Computed values

At the LDA level, CuAgBr2 in P-4m2 (remark: doubtful: the cell and its end members may not have kept one structure) shows an energy relative to the composition-weighted average of CuBr and AgBr in their F-43m forms of 5.773 meV/atom.
According to r2SCANh, CuAg3Br4 in P-43m, No. 215 (remark: doubtful: it includes the strain energy of another functional's geometry) has an energy relative to the composition-weighted average of CuBr and AgBr in their F-43m forms of 3.509 meV/atom.